the Ru(0001) surface reaction step Al(CH3)3(s) + RuCl2(CO)3(s) → Al(CH3)3Cl(s) + RuCl(CO)3(s), with (s) denoting an adsorbed surface species was studied in harmonic transition-state theory on rev-vdW-DF2 (remark: this method missed its lab check on barriers; only an estimate, as no saddle converged; further bonds break past the saddle), where its base-10 logarithm of the per-site forward rate constant in s⁻¹ at 200 °C and unit coverages equals 6.2, its base-10 logarithm of the per-site forward rate constant in s⁻¹ at 300 °C and unit coverages equals 7.2 and its base-10 logarithm of the per-site forward rate constant in s⁻¹ at 400 °C and unit coverages equals 8.0.
Within harmonic transition-state theory on optB88-vdW//rev-vdW-DF2, MoOI$_2$(ads) → MoI$_2$(ads) + O(ads) on the Mo(111) surface (remark: the same calculation in rev-vdW-DF2 missed its lab check on barriers; a bond is so stretched that an adsorbate may be little more than its pieces) is found to have a log10 of the forward rate coefficient in s⁻¹ at 200 °C of 5.8, a log10 of the forward rate coefficient in s⁻¹ at 300 °C of 7.1 and a log10 of the forward rate coefficient in s⁻¹ at 400 °C of 8.0.